B at the coincidence interface of Mo(001) with TiN(001), one solute atom per 0.79 nm², matched at 8:9 surface cells, rotated by 45°, TiN strained by -0.7% and -0.7% by RPBE (remark: the same calculation in r2SCAN missed its lab check; an idealized interface, with no sites tried inside the TiN) → Rice-Wang change in work of separation per solute atom, solute on the TiN fracture surface (negative if embrittling) 2.77 eV
F at the Rh/TaN coincidence phase boundary, (111) plane of Rh against the N-terminated (0001) plane of WC-type TaN, one solute atom per 1.00 nm², matched at 16:13 surface cells, rotated by 13.9°, TaN strained by 1.5% and 1.5% by GGA-PBEsol (remark: the same calculation in r2SCAN missed its lab check; an idealized interface, with no sites tried inside the TaN; the fracture surfaces are metastable) → Rice-Wang embrittlement energy per solute atom, signed negative for embrittlers and positive for cohesion enhancers, solute ending up on the Rh fracture surface -2.14 eV
F solute at the Σ7(321)[-111] STGB of fcc Rh, one solute atom per 0.81 nm² by GGA-PBEsol (remark: only its sign in r2SCAN was checked against measurements) → Rice-Wang change in work of separation per solute atom, solute at its most stable site on either fracture surface (negative if embrittling) -3.17 eV
H at the Σ7 (321)[-111] symmetric tilt grain boundary in bcc Mo, one solute atom per 0.93 nm² by GGA-PBEsol (remark: only its sign in r2SCAN was checked against measurements) → Rice-Wang change in work of separation per solute atom, solute at its most stable site on either fracture surface (negative if embrittling) -0.55 eV
S substituting for Al at the coincidence interface of Al3Sc(111) with Ta-terminated WC-type TaN(0001), one solute atom per 0.87 nm², matched at 1:4 surface cells, rotated by 0°, TaN strained by -1.6% and -1.6% by r²SCAN (remark: this method missed its lab check; an idealized interface, with no sites tried inside the TaN; the host has moments that may be an artifact; the conductor would break within itself first) → Rice-Wang change in work of separation per solute atom, solute on the Al3Sc fracture surface (negative if embrittling) -1.57 eV, shift in the work of separation per unit interface area due to segregation, for cleavage leaving the solute on Al3Sc -0.29 J/m^2
interstitial carbon at the coincidence boundary between Al3Sc(111) and the O-terminated (0001) surface of α-quartz SiO2, one solute atom per 0.87 nm², matched at 3:4 surface cells, rotated by 30°, SiO2 strained by 1.7% and 1.7% by r²SCAN (remark: this method missed its lab check; an idealized interface, with no sites tried inside the SiO2; the partner has distorted; a lower structure may exist; the fracture surfaces are metastable; the conductor would break within itself first; the bare oxygen-rich face may have a lower form) → Rice-Wang change in work of separation per solute atom, solute on the Al3Sc fracture surface (negative if embrittling) 0.12 eV, shift in the work of separation per unit interface area due to segregation, for cleavage leaving the solute on Al3Sc 0.02 J/m^2
interstitial H at the coincidence interface of Pnma NiSi(010) with Ta-terminated WC-type TaN(0001), one solute atom per 1.42 nm², matched at 5:19 surface cells, rotated by 7.4°, TaN strained by 3.5% and -3% by RPBE (remark: the same calculation in r2SCAN missed its lab check; an idealized interface, with no sites tried inside the TaN; the conductor would break within itself first) → Rice-Wang change in work of separation per solute atom, solute on the NiSi fracture surface (negative if embrittling) -0.13 eV
Al replacing Mo at the (211) twin in C11b-structured MoSi2, one solute atom per 0.85 nm² by r²SCAN (remark: not checked against measurements) → Rice-Wang change in work of separation per solute atom, solute at its most stable site on either fracture surface (negative if embrittling) -1.82 eV, segregation-induced change in ideal work of fracture per unit area, solute at its most stable site on either fracture surface -0.34 J/m^2, E(solute at its most stable site on either fracture surface) − E(solute substituted in bulk MoSi2) -3.52 eV
Σ3 (111)[1-10] symmetric tilt CSL boundary in CsCl-type RhAl with Rh substituted by P, one solute atom per 0.61 nm² by RPBE (remark: not checked against measurements; the fracture surfaces are metastable) → Rice-Wang change in work of separation per solute atom, solute at its most stable site on either fracture surface (negative if embrittling) -1.40 eV
interstitial F at the Σ11 (113)[1-10] symmetric tilt grain boundary in L12 Al3Sc, one solute atom per 1.11 nm² by GGA-PBEsol (remark: not checked against measurements) → Rice-Wang change in work of separation per solute atom, solute at its most stable site on either fracture surface (negative if embrittling) -1.67 eV
Mn substituting for Si at the coincidence interface of Si-terminated CoSi2(111) with β-Si3N4(0001), one solute atom per 0.49 nm², matched at 4:1 surface cells, rotated by 0°, Si3N4 strained by -1.2% and -1.2% by r²SCAN (remark: this method missed its lab check; an idealized interface, with no sites tried inside the Si3N4; the fracture surfaces are metastable) → Rice-Wang change in work of separation per solute atom, solute on the CoSi2 fracture surface (negative if embrittling) -0.43 eV, shift in the work of separation per unit interface area due to segregation, for cleavage leaving the solute on CoSi2 -0.14 J/m^2
Ti at the Rh(111)/β-Si3N4(0001) coincidence interface, one solute atom per 1.56 nm², matched at 25:3 surface cells, rotated by 30°, Si3N4 strained by 2% and 2% by GGA-PBEsol (remark: the same calculation in r2SCAN missed its lab check; an idealized interface, with no sites tried inside the Si3N4; includes a transfer of charge that parted faces wouldn't have) → Rice-Wang change in work of separation per solute atom, solute on the Si3N4 fracture surface (negative if embrittling) 1.65 eV